## a-InGaZnO4 at a low density of 5.53 g/cm³, Zn atom (bonded to 4 O at 1.94 to 1.99 Å), pristine structure from quench run 8
r2SCAN with semicore states results
remark: such values missed their lab check; a learned potential made the glass
QCC C_Q for Zn-67: 11.4 MHz